{"compound": "Cu2ScTe3 (100)", "space_group": "C2/m, no. 12", "method": "r2SCAN+rVV10", "E_vac − E_F [eV]": 5.39}
{"compound": "Co(SO4)F", "space_group": "P-1, no. 2", "method": "r2SCAN+rVV10", "site magnetic moment (max.) [Bohr magnetons]": 2.97, "saturation magnetization [T]": 0.00, "energy change from FM to the most stable non-FM ordering [meV per magnetic atom]": -80}
{"compound": "chalcopyrite AgInTe2", "method": "HSE06", "calculated lowest direct bandgap [eV]": 0.98, "lab value": "smallest direct gap 1.12 eV (300 K, absorption)"}
{"compound": "Fe9Co7", "space_group": "Pm-3m, no. 221", "method": "r2SCAN", "density [g/cc]": 8.30, "E_hull (compound itself excluded from the hull) [meV/atom]": -5, "cohesive energy of the solid [eV atom⁻¹]": 4.90, "N(E_F) [per eV per atom]": 0.21}
{"compound": "3R-AgGaO2", "system": "temperature: 300", "method": "HSE06", "κ_L,c (300 K, BTE, HSE06) [W/m-K]": 28.98}
{"compound": "MgZn2Se3", "space_group": "Cc, no. 9", "method": "AMSET (r2SCAN's bands fitted to HSE06's, with spin-orbit coupling)", "ratio of POP to total scattering rate for holes in the pristine crystal at room temperature [%]": 94, "thermoelectric power factor (PF) anisotropy ratio, best/worst axis, with hole doping optimized for the best axis (AMSET, T = 300 K)": 1.1, "doping-optimised p-type AMSET power factor along the most favourable axis at room temperature [μW/(cm K²)]": 16.0, "AMSET-predicted p-type electrical conductivity at a carrier density of 10¹⁹ cm⁻³ and T = 300 K [S/cm]": 49, "hole mobility at p = 10¹⁹ cm⁻³ and 300 K (AMSET) [cm²/(V s)]": 30}
{"compound": "SrLu2Se4", "space_group": "Pnma", "method": "r2SCAN+rVV10", "magnetization M [Bohr magnetons per atom]": 0.00}
{"compound": "Y2CuGaGe2", "space_group": "Imm2", "method": "r2SCAN", "ΔH_f [eV atom⁻¹]": -0.77}
{"compound": "KLiTe", "space_group": "P4/nmm, no. 129", "method": "Boltzmann equation in r2SCAN", "ratio of coherence conductivity κ_c to total lattice thermal conductivity κ_L at room temperature (BTE with the r2SCAN functional) [%]": 2.84, "κ_L,max/κ_L,min at room temperature (r2SCAN, BTE)": 1.94, "lattice thermal conductivity along the least conductive direction at room temperature (BTE, r2SCAN) [W/m-K]": 1.46, "mean fractional phonon linewidth at room temperature from r²SCAN Boltzmann transport calculations [%]": 2.16, "average κ_L (r2SCAN, 300 K) [W/m-K]": 2.37}
{"compound": "CdSn3Ta2O9", "space_group": "Cm, no. 8", "method": "r2SCAN", "ΔH_f [eV atom⁻¹]": -2.11}
{"compound": "CsMg4P3", "space_group": "P4/mmm", "method": "HSEsol", "ε_inf": 5.96, "min. optical phonon freq. (Γ point) [cm-1]": 41, "top of the phonon spectrum at Γ with the LO–TO correction applied [cm-1]": 411}
{"compound": "Li2Ag", "space_group": "P6/mmm", "method": "G0W0 from r2SCAN", "G0W0 electron lifetime at 2 eV [fs]": 3.1, "G0W0 electron inelastic mean free path at 2 eV [nm]": 3.3, "G0W0 electron inelastic mean free path at 5 eV [nm]": 1.0, "quasihole lifetime at 2 eV from one-shot GW [fs]": 3.2, "G0W0 hole inelastic mean free path at 2 eV [nm]": 2.8}